PBEsol run on (001) tetragonal La2AsSe surface [I41/amd], 6.1 Å thick film finished: surface energy = 0.66 J/m²
PET-OMat-S (machine-learned potential) run on orthorhombic Sn2Zn2Sr3 [Immm], neutral V_Sr center (12-fold site), supercell size: 35 atoms, reference: pure elements finished: defect formation energy = 2.54 eV
HSE06 run on trigonal Cu2Mg2Ca3As4 [P-3m1], Cd_Cu center, 1 out of 6 finished: theoretical widest gap near the Fermi level = 0.895 eV, theoretical gap between filled and empty levels = 0.000 eV
HSE06 run on tetragonal SnLaO [P4/nmm] finished: volume = 23.3 Å³ per atom
PBEsol run on Sc2ZrN3 [P-3m1], (10-10) surface, 11.0 Å film finished: surface energy = 2.98 J/m²
PBEsol run on (101) tetragonal Ti5Sb3 surface [I4/mcm], 4.8 Å thick film finished: surface energy = 1.10 J/m²
DD-r2SCANH run on monoclinic AlGa2Sb3 [Cc], P_Sb center (site 1 of 3), 16.7% P doping finished: theoretical widest gap near the Fermi level = 0.870 eV, theoretical gap between filled and empty levels = 0.870 eV
AM05 run on (100) orthorhombic Cu2Co5 surface [Immm], 3.7 Å thick film finished: work function = 4.09 eV